Simulation summary

Task: estimate the HSE06 result for CaRhSi (P4/nmm).
Answer: average DOS within approximately ±0.2 eV of the Fermi level 0.355 states/eV per atom

Task: estimate the PBEsol result for WCo₃(1 0 0) (I4/mmm, no. 139) (5.3 Å slab).
Answer: average DOS within approximately ±0.2 eV of the Fermi level 1.358 states/eV per atom, spin polarization near the Fermi level -41.89 % and max. atomic spin moment ms 1.284 μ_B

Q: What does r2SCAN give for the (110) surface of La3Zn2Al (P4/mmm) (7.8 Å film) (remark: doubtful)?
A: The average DOS within approximately ±0.2 eV of the Fermi level is 0.771 states/eV per atom.

Q: What does PBEsol give for Fe5Co2Pt2Ni (P4mm)?
A: The average DOS within approximately ±0.2 eV of the Fermi level is 0.814 states/eV per atom, the spin polarization near the Fermi level is -56.02 %, the arithmetic mean of the Voigt and Reuss shear moduli is 97.38 GPa, the polycrystalline Young's modulus (Hill) is 254.6 GPa, the elastic modulus C11 is 358.2 GPa and the elastic modulus C12 is 111.7 GPa.

Q: What does LDA give for a (110) film of ScIrGa2 (about 8 Å thick (on the ordered crystal's own axes), with Hf for the outermost Sc)?
A: The average DOS within approximately ±0.2 eV of the Fermi level is 0.500 states/eV per atom.

Task: estimate the HSE06 result for V₈Cr(1 0 0) (I4/mmm, no. 139) (17.7 Å slab).
Answer: average DOS within approximately ±0.2 eV of the Fermi level 0.899 states/eV per atom

Task: estimate the TASK result for AgAl₆(0 0 1) (I4/mmm, no. 139) (13.7 Å slab).
Answer: average DOS within approximately ±0.2 eV of the Fermi level 0.321 states/eV per atom

Task: estimate the HSE06 result for CrIr₅(101̄0) (P6̄2m, no. 189) (12.2 Å slab) (remark: doubtful: the cells may be in different spin or electronic states, so their differences needn't come from the stated change).
Answer: average DOS within approximately ±0.2 eV of the Fermi level 0.869 states/eV per atom

Task: estimate the PBEsol result for La₄Pd₂Ag₅(1 0 0) (P2/m, no. 10) (14.8 Å slab).
Answer: average DOS within approximately ±0.2 eV of the Fermi level 0.798 states/eV per atom

Task: estimate the HSE06 result for MgZrAl(101̄0) (P6̄2m, no. 189) (6.8 Å slab).
Answer: average DOS within approximately ±0.2 eV of the Fermi level 0.783 states/eV per atom

Task: estimate the HSE06 result for MgGa₂ (P6₃/mmc, no. 194).
Answer: average DOS within approximately ±0.2 eV of the Fermi level 0.218 states/eV per atom

Q: What does AM05 give for MnAl(1 0 1) (I4₁/amd, no. 141) (6.6 Å slab)?
A: The average DOS within approximately ±0.2 eV of the Fermi level is 0.873 states/eV per atom, the spin polarization near the Fermi level is -25.78 % and the max. atomic spin moment ms is 3.658 μ_B.

Q: What does PBEsol give for ScZr₈(101̄0) (P6/mmm, no. 191) (7.4 Å slab)?
A: The average DOS within approximately ±0.2 eV of the Fermi level is 1.678 states/eV per atom.

Task: estimate the r2SCAN-L result for fluorite-type PtSn₂ (Fm3̄m, no. 225).
Answer: average DOS within approximately ±0.2 eV of the Fermi level 0.342 states/eV per atom and mean carrier speed at the Fermi energy 8.925 10⁵ m/s

Q: What does PBEsol give for AlBiS₂ (R3̄m, no. 166)?
A: The average DOS within approximately ±0.2 eV of the Fermi level is 0.114 states/eV per atom.

Q: What does r2SCAN give for the (10-10) surface of Sc3AgIn2 (P-3m1) (8.5 Å film)?
A: The average DOS within approximately ±0.2 eV of the Fermi level is 0.928 states/eV per atom.

Task: estimate the PBEsol result for La5As4S (I4/mmm).
Answer: average DOS within approximately ±0.2 eV of the Fermi level 0.240 states/eV per atom, arithmetic mean of the Voigt and Reuss shear moduli 42.92 GPa, polycrystalline Young's modulus (Hill) 108.0 GPa, elastic modulus C11 128.2 GPa, elastic modulus C12 72.08 GPa and elastic modulus C13 22.99 GPa

Task: estimate the LDA result for CaCo2SiP (I4mm).
Answer: average DOS within approximately ±0.2 eV of the Fermi level 0.648 states/eV per atom

Task: estimate the WC result for TiW3 (R-3m).
Answer: average DOS within approximately ±0.2 eV of the Fermi level 0.886 states/eV per atom and mean carrier speed at the Fermi energy 4.715 10⁵ m/s

Task: estimate the MS0 result for BaNiCu₂(112̄0) (R3m, no. 160) (6.3 Å slab).
Answer: average DOS within approximately ±0.2 eV of the Fermi level 0.555 states/eV per atom

Q: What does HSE06 give for Zr₅RuCo₄(1 0 1) (P4/mmm, no. 123) (9.3 Å slab)?
A: The average DOS within approximately ±0.2 eV of the Fermi level is 0.478 states/eV per atom, the spin polarization near the Fermi level is 17.15 % and the max. atomic spin moment ms is 1.812 μ_B.

Task: estimate the HISS result for Ba₂In₂Bi₂P (C2/m, no. 12).
Answer: average DOS within approximately ±0.2 eV of the Fermi level 0.222 states/eV per atom

Q: What does HSE06+D3(BJ) give for a 2D sheet of Zr₃TiSe₂Te₆ (P2/m, no. 10) (1L)?
A: The average DOS within approximately ±0.2 eV of the Fermi level is 0.144 states/eV per atom.

Task: estimate the PBEsol result for PtCu₂(0 0 1) (I4₁/amd, no. 141) (5.6 Å slab).
Answer: average DOS within approximately ±0.2 eV of the Fermi level 0.806 states/eV per atom